DFT results

wurtzite gallium nitride, Br_{i} diffusion, charge state +1 by DFT-HSE06 (remark: In r2SCAN a form with the displaced host atom further from the guest, or the host further rearranged, lies up to 0.2 eV below the lowest compact form; this method missed its lab check) => migration barrier (within the (0 0 1) plane) 1.29 eV
diamond-cubic carbon, B_{i} diffusion, charge state -1, unpaired electrons: 2 by DFT-HSE06 => migration barrier (in all three dimensions) 4.07 eV
diamond-cubic silicon, N_{i} diffusion, charge state -1 by DFT-HSE06 => migration barrier (in all three dimensions) 0.48 eV
BN, W migration by the interstitial mechanism, zinc-blende, charge +2 by DFT-HSE06 (remark: r2SCAN's value in the smaller cell, where this and the later corrections are taken, differs from the larger cell's by 0.29 eV; this method missed its lab check) => migration barrier (in all three dimensions) 2.17 eV
corundum alumina, In–vacancy pair moving on the Al sublattice, charge state -3 by DFT-HSE06 (remark: this method missed its lab check) => migration barrier (in all three dimensions) 2.57 eV
β-gallium oxide, Br_{i} diffusion, charge state -1 by DFT-r2SCAN (remark: In r2SCAN a form with the displaced host atom further from the guest, or the host further rearranged, lies up to 0.2 eV below the lowest compact form) => migration barrier (along [0 1 0]) 0.75 eV, upper bound on the migration barrier (within the (1 0 0) plane) 3.12 eV, upper bound on the migration barrier (in all three dimensions) 3.13 eV
orthorhombic tin(II) bromide (space group Pnma, orthorhombic), Sn vacancy diffusion, ion charge: 2, path: the easiest by r²SCAN+rVV10 on a learned potential's paths => migration barrier 0.95 eV
SiC, Cl migration by the interstitial mechanism, 3C, charge -1 by DFT-HSE06 (remark: At the lowest form or the saddle a carrier is only weakly bound, and spreads over much of the supercell; this method missed its lab check) => migration barrier (in all three dimensions) 1.45 eV
rocksalt rubidium chloride, Cl vacancy diffusion, charge state +1 by DFT-r2SCAN => migration barrier (one hop, over the shortest distance, 4.68 Å) 0.63 eV
WS2 (space group P63/mmc), Ag migration by the interstitial mechanism, bulk 2H, charge +1 by DFT-r2SCAN => migration barrier (within the (0 0 1) plane) 0.55 eV
zincblende zinc sulfide, Al_{i} diffusion, charge state +1 by RPA+ on r²SCAN's orbitals (remark: this method missed its lab check) => migration barrier (in all three dimensions) 0.91 eV
zincblende boron arsenide, Sb_{i} diffusion, charge state +1 by DFT-r2SCAN => migration barrier (in all three dimensions) 3.23 eV
zincblende gallium arsenide, B_{i} diffusion, charge state +1 by CCSD(T) embedded in RPA+ (remark: The region's orbitals weren't clearly set apart from the rest in both structures, so the two regions may not be alike) => migration barrier (in all three dimensions) 0.71 eV
zincblende aluminum arsenide, Fe_{i} diffusion, charge state +1, unpaired electrons: 3 by RPA+ on r²SCAN's orbitals => migration barrier (in all three dimensions) 0.58 eV
zincblende indium phosphide, Al_{i} diffusion, charge state +3 by DFT-r2SCAN => migration barrier (in all three dimensions) 1.63 eV
fcc iridium, Ga–vacancy pair moving on the Ir sublattice by DFT-r2SCAN => migration barrier (in all three dimensions) 2.41 eV, top of the highest hop in which the guest moves 0.35 eV, activation energy of diffusion 3.88 eV, vacancy formation energy 1.58 eV, solute-vacancy binding energy (positive if they attract) 0.11 eV
orthorhombic Ru7IrO16 (space group Immm, orthorhombic), O vacancy diffusion, path: the easiest by r²SCAN on a learned potential's paths => migration barrier 1.72 eV
polar orthorhombic hafnium oxide, Ni_{i} diffusion, charge state 0 by DFT-r2SCAN (remark: this method missed its lab check) => migration barrier (along [0 0 1]) 0.94 eV
rhombohedral Sc2Pd3Sn2 (space group R3m, rhombohedral), Pd_{i} diffusion, path: the easiest by r²SCAN on a learned potential's paths => migration barrier 1.81 eV
tetragonal strontium titanate, Ca_{i} diffusion, charge state +2 by DFT-HSE06 => migration barrier (in all three dimensions) 1.32 eV
β-silicon nitride, Au_{i} diffusion, charge state +1 by RPA+ on HSE06's orbitals (remark: this method missed its lab check) => migration barrier (along [0 0 1]) 0.20 eV
ordered ferroelectric Hf0.5Zr0.5O2, B_{i} diffusion, charge state +3 by CCSD(T) embedded in RPA+ (remark: this method missed its lab check) => migration barrier (along [1 0 0]) 0.77 eV
ε-indium sulfide, S_{i} diffusion, path: the easiest by HSE06 on a learned potential's paths => migration barrier 0.34 eV
ZrO2, S migration by the interstitial mechanism, monoclinic, charge +2 by RPA+ on r²SCAN's orbitals (remark: this method missed its lab check) => migration barrier (within the (1 0 0) plane) 2.39 eV
hexagonal lanthanum oxide, Ag_{i} diffusion, charge state +1 by DFT-r2SCAN => migration barrier (within the (0 0 1) plane) 0.85 eV, upper bound on the migration barrier (in all three dimensions) 1.82 eV
rhombohedral lithium tantalate, In_{i} diffusion, charge state +3 by DFT-HSE06 => migration barrier (within the (0 0 1) plane) 3.65 eV
AlN, B migration by the interstitial mechanism, wurtzite, charge +3 by RPA+ on HSE06's orbitals (remark: this method missed its lab check) => migration barrier (within the (0 0 1) plane) 1.17 eV
LiVSi2O6 pyroxene, Li_{i} diffusion, ion charge: 1, path: the easiest by HSE06 on a learned potential's paths => migration barrier 0.59 eV
fcc gold, Al–vacancy pair moving on the Au sublattice by DFT-r2SCAN => migration barrier (in all three dimensions) 0.32 eV, top of the highest hop in which the guest moves 0.32 eV, activation energy of diffusion 0.68 eV, vacancy formation energy 0.46 eV, solute-vacancy binding energy (positive if they attract) 0.11 eV; vs expt.: Au (Fm-3m): activation energy of diffusion = 144 kJ/mol (for Al, dilute)
rutile titanium dioxide, Au_{i} diffusion, charge state +1 by DFT-r2SCAN => migration barrier (along [0 0 1]) 0.70 eV, upper bound on the migration barrier (in all three dimensions) 0.98 eV
Ni (space group Fm-3m), Ni migration by the vacancy mechanism, path: the easiest by r²SCAN on a learned potential's paths => migration barrier 1.15 eV
rocksalt titanium nitride, Nb–vacancy pair moving on the Ti sublattice by DFT-r2SCAN => migration barrier (in all three dimensions) 4.60 eV, top of the highest hop in which the guest moves 4.60 eV